Computed values

Q: What does PET-OMat-S+D3(BJ) (machine-learned potential) give for C2H6Zn (P21/c) (at 2 GPa) (remark: without LO-TO splitting)?
A: The highest phonon wavenumber at q = 0 (without LO–TO splitting) is 3082 1/cm.

Q: What does DFT-PBEsol give for CdSc2CSn (P4/mmm, No. 123) (remark: without LO-TO splitting)?
A: The highest phonon wavenumber at q = 0 (without LO–TO splitting) is 589 1/cm.

Task: estimate the DFT-PBEsol result for V11Mn (Immm, No. 71) (remark: without LO-TO splitting).
Answer: highest phonon wavenumber at q = 0 (without LO–TO splitting) 290 1/cm

Q: What does HSEsol give for MgHfNi4 (F-43m, No. 216) (remark: without LO-TO splitting)?
A: The highest phonon wavenumber at q = 0 (without LO–TO splitting) is 373 1/cm.

Q: What does DFT-PBEsol give for Pd9AgBi2 (P4/mmm, No. 123) (remark: without LO-TO splitting)?
A: The highest phonon wavenumber at q = 0 (without LO–TO splitting) is 197 1/cm.

Task: estimate the PET-OMat-S (machine-learned potential) result for TaMnNi2 (P4/mmm, No. 123) (remark: without LO-TO splitting).
Answer: highest phonon wavenumber at q = 0 (without LO–TO splitting) 257 1/cm

Task: estimate the PET-OMAD-S (machine-learned potential) result for Li2HgGeS3Se (Cm, No. 8) (remark: without LO-TO splitting).
Answer: highest phonon wavenumber at q = 0 (without LO–TO splitting) 394 1/cm

Q: What does Stillinger-Weber (force field) give for HgCdSeTe (Pmn21, No. 31) (remark: without LO-TO splitting)?
A: The highest phonon wavenumber at q = 0 (without LO–TO splitting) is 244 1/cm.

Q: What does DFT-PBEsol give for Ta4IrCd3 (Pmmm) (remark: without LO-TO splitting)?
A: The highest phonon wavenumber at q = 0 (without LO–TO splitting) is 198 1/cm.

Q: What does MACE-MPA-0 (machine-learned potential) give for VNb2TiN4 (P3m1) (remark: without LO-TO splitting)?
A: The highest phonon wavenumber at q = 0 (without LO–TO splitting) is 557 1/cm.

Task: estimate the SevenNet-0 (machine-learned potential) result for ordered Na0.8K0.2I (R-3m, No. 166) (remark: without LO-TO splitting).
Answer: highest phonon wavenumber at q = 0 (without LO–TO splitting) 146 1/cm

Task: estimate the MACE-MPA-0 (machine-learned potential) result for ZrMnSb (P4/nmm, No. 129) (remark: doubtful: it relaxed to a cell whose proportions differ from the given one's by over 8%; without LO-TO splitting).
Answer: highest phonon wavenumber at q = 0 (without LO–TO splitting) 220 1/cm

Q: What does DFT-r2SCAN give for Cs2UO4 (I4/mmm, No. 139) (+0.75% (001) biaxial strain) (remark: without LO-TO splitting)?
A: The highest phonon wavenumber at q = 0 (without LO–TO splitting) is 675 1/cm.

Q: What does SevenNet-l3i5 (machine-learned potential) give for Nb2Fe3Ni4 (C2/m) (remark: without LO-TO splitting)?
A: The highest phonon wavenumber at q = 0 (without LO–TO splitting) is 253 1/cm.

Task: estimate the DFT-PBEsol result for In4C2SSe (I-4) (remark: without LO-TO splitting).
Answer: highest phonon wavenumber at q = 0 (without LO–TO splitting) 620 1/cm

Task: estimate the DFT-HSE06 result for MgCdSi2As4 (I-4, No. 82) (remark: without LO-TO splitting).
Answer: highest phonon wavenumber at q = 0 (without LO–TO splitting) 401 1/cm